Calculated properties

Calculations on Ca₃HgO (Pm-3m, cubic) with optB86b-vdW (remark: doubtful) yield a shear modulus (Hill average) of 36.53 GPa, a Young's modulus (Hill average) of 89.86 GPa, an elastic constant C11 of 92.81 GPa, an elastic constant C12 of 36.75 GPa, a Poisson's ratio (Hill average) of 0.230 and a longitudinal speed of sound in a polycrystal of 4.533 km/s.
Calculations on C₆H₄S₄ (P2₁/c, monoclinic) (under an applied pressure of 6 GPa) with rVV10 (remark: without LO-TO splitting) yield a highest zone-center phonon frequency of 3181 cm-1.
Calculations on octahydridosilsesquioxane (Si2O3H2) (R-3) with HSE06+D3 yield a computed smallest direct gap of 8.253 eV and a median energy of the optical transitions of 13.73 eV.
Calculations on V2NbCo3 (P4/mmm) with r2SCAN (remark: doubtful: it relaxed to a cell whose proportions differ from the given one's by over 8%) yield a volume of 12.9 Å³/atom.
Calculations on TaRuPd₄ (F-43m, cubic) with r2SCAN yield a bulk modulus of 207 GPa.
With PBEsol, we obtain for BAl₄As₄Sb (I-4m2, tetragonal) a shear modulus (Hill average) of 40.23 GPa, a Young's modulus (Hill average) of 102.2 GPa, an elastic constant C11 of 132.5 GPa, an elastic constant C12 of 30.43 GPa and an elastic constant C13 of 54.71 GPa.
Calculations on MnNbO₃ (R-3c, rhombohedral) with PET-OMat-S (machine-learned potential) (remark: without LO-TO splitting) yield a highest zone-center phonon frequency of 614 cm-1.
Calculations on Ni₉BiSb₂O₃ (P-3m1, trigonal) ([0001], [1-100] shear strain component = +3.6%) with PBEsol yield a computed band gap of 0.00 eV.
Calculations on CBrN (Pmmn, orthorhombic) (-1.6% (010) biaxial strain) with rVV10 yield a volume of 21.0 Å³/atom.
Calculations on MgCdMn₂Te₄ (R3m, rhombohedral) with r2SCAN (remark: not the ground state) yield a net magnetic moment of 1.25 μB/atom.
With mBEEF, we obtain for Mg₄Ge₃Se₅Te₂ (R3m, rhombohedral) (-2% (0001) biaxial strain) a computed smallest direct gap of 1.326 eV.
Calculations on Pd₂AuAgSn₄ (P-3m1, trigonal) with MACE-MPA-0 (machine-learned potential) yield a lowest optical phonon at the zone centre (negative if imaginary) of 43.40 cm⁻¹.
Calculations on dolomite CaMgC₂O₆ (R-3, rhombohedral) (+1.6% uniaxial strain parallel to [11-20]) with rev-vdW-DF2 yield an energy relative to the unstrained cell of 1.114 meV/atom and a uniaxial stress, positive in tension of 2.273 GPa.
With LDA, we obtain for ZrRuMnAl (F-43m, cubic) (-1.6% uniaxial strain parallel to [001]) a density of states within about 0.2 eV of the Fermi level of 1.079 states/eV per atom, a mean Fermi velocity of 1.901 10⁵ m/s, a spin polarisation near the Fermi level of -81.92 %, a largest spin moment on one atom of 1.689 μB, an energy relative to the unstrained cell of 2.356 meV/atom and a uniaxial stress, positive in tension of -3.276 GPa.
With r2SCAN, we obtain for Hf₂Mn₆B (Fm-3m, cubic) a volume of 13.8 Å³/atom.
Calculations on TiNi₆Pb (P4/mmm, tetragonal) with HSE06 yield a volume of 12.3 Å³/atom.
Calculations on BeCu2ZrS4 (P1) with PBEsol yield a formation energy of -0.89 eV/atom.
Calculations on La6Al2NO (Fm-3m) (-1% biaxial strain in the (110) plane) with PBEsol yield an energy relative to the unstrained cell of 2.331 meV/atom and a mean in-plane stress, positive in tension of -1.430 GPa.
Calculations on Zr3NbN (Pm-3m) with r2SCAN yield a density of 6.934 g/cm³, a mean distance to the nearest neighbour of 2.437 Å, a lattice constant a of 4.500 Å and a mean distance from the Zr site to its 2 nearest neighbours of 2.250 Å.
Calculations on KNdO₂ (R-3m, rhombohedral) (+1% (10-10) biaxial strain) with r2SCAN yield a volume of 17.8 Å³/atom.
Calculations on ZnWO4 (P2/c) (on the lattice of MnWO4) with r2SCAN yield a mean distance to the nearest neighbour of 1.892 Å and a mean distance from the Zn site to its 6 nearest neighbours of 2.146 Å.
With HSE06, we obtain for Pb₂LiCuS₂F₂ (P-4m2, tetragonal) (remark: doubtful: it includes the strain energy of another functional's geometry) a formation energy of -1.35 eV/atom.
Calculations on ZrNbMn₄ (F-43m, cubic) (up-up-down-down spin configuration) with r2SCAN (remark: doubtful) yield an energy relative to the parallel start of -72.11 meV per Mn atom.
Calculations on Ga₈Te₃Se₅ (P3m1, trigonal) (+3% (0001) biaxial strain) with PET-MAD-S 1.6+D3(BJ) (machine-learned potential) yield an energy relative to the unstrained cell of 14.56 meV/atom and a mean in-plane stress, positive in tension of 2.792 GPa.
With r2SCAN, we obtain for MnTiVO4 (Cm) (+0.8% biaxial strain in the (010) plane) (remark: doubtful: the average over energy may be far from the value at the Fermi level itself, and can even change the other way) a density of states within about 0.2 eV of the Fermi level of 0.166 states/eV per atom.
Calculations on O (Cmme, orthorhombic) with rVV10 yield a volume of 11.9 Å³/atom.
With r2SCAN, we obtain for Li₂MnGeSe₄ (I-42m, tetragonal) a shear modulus (Hill average) of 15.94 GPa, a Young's modulus (Hill average) of 42.01 GPa, an elastic constant C11 of 56.25 GPa, an elastic constant C12 of 38.51 GPa, an elastic constant C13 of 28.54 GPa and an elastic constant C33 of 47.66 GPa.
With MACE-MPA-0 (machine-learned potential), we obtain for Cr₁₃CoIr₂ (P4/mmm, tetragonal) (cell parameters taken from Fe₁₃CoIr₂) a bulk modulus of 165 GPa.
With r2SCAN, we obtain for TiW₂TaC₄ (P2/m, monoclinic) a density of states within about 0.2 eV of the Fermi level of 0.338 states/eV per atom.
Calculations on Ca₂LaBiO₆ (R-3, rhombohedral) with PBEsol yield a lattice constant a of 5.988 Å, a lattice constant c of 14.76 Å, a density of 5.694 g/cm³ and a mean distance to the nearest neighbour of 2.188 Å.
Calculations on Y₃CuSnSe₇ (P6₃, hexagonal) (cell parameters taken from La₃CuSnSe₇) with CAM-B3LYP yield a computed band gap of 4.91 eV.
Calculations on Y₂MnPt₃Si₄ (P-4m2, tetragonal) with HSE06 yield a bulk modulus of 166 GPa.